Computed values

At the DFT (r2SCAN) level, the (110) surface of TaAu2Cu in P4mm (4.1 Å film) shows a work function of 4.46 eV.

According to r2SCAN+rVV10, the (110) face of ZrW$_{2}$MoN$_{2}$ in P4mm (8.5 Å slab) has a work function of 4.00 eV.

At the hybrid DFT (HSE06) level, Br substituting for O (5-fold site) in LaFeO3 in Pnma (1 in 24) shows a largest local spin magnetic moment μ$_{spin}$ of 4.085 μB.

At the DFT-PBEsol level, the neutral Cr self-interstitial in Ta$_{4}$Cr$_{2}$C$_{3}$ in P3m1 (pure-element reservoirs, 36-atom supercell) shows a defect formation enthalpy ΔH$_{f}$ of 3.90 eV.

At the hybrid DFT (HSE06) level, YIrGa in Pnma shows a theoretical E$_{gap}$ of 0.00 eV.

At the WC level, the (010) face of TaW$_{3}$ in Immm (9.0 Å slab) shows a DOS near E$_{F}$ (about ±0.2 eV) of 0.678 states/eV per atom.

At the hybrid DFT (HSE06) level, a neutral Sc-on-Pd antisite (13-fold site) in ScPd6Sn2 in P-62m (27-atom cell) shows a DOS near E$_{F}$ (about ±0.4 eV) of 0.243 states/eV per atom.

According to DFT (r2SCAN), the neutral Li self-interstitial in CsLiMnTe$_{2}$ in I-4m2 (simulation box of 45 atoms) (remark: not the ground state) has a total spin magnetic moment of the cell of 44 μB and a largest local spin magnetic moment μ$_{spin}$ of 4.522 μB.